| Formula | Case | Method | Remark | Core-level Ru 3d5/2 binding energy (from the Fermi level, calibrated to one measured line) [eV] | Core-level Ru 3d5/2 binding-energy shift (relative to the substrate's own line) [eV] |
|---|---|---|---|---|---|
| clean Ru(0001) surface | Ru atom (bonded to 8 C) of intact adsorbed RuCpEt(CO)2, areal coverage of 0.99 per square nanometer | PBEsol ΔSCF on r2SCAN+rVV10 geometries | its lab check passed, but had no case like this; at best metastable, as a reacted form is lower; less sure for a transition metal in a compound | 280.54 | 0.55 |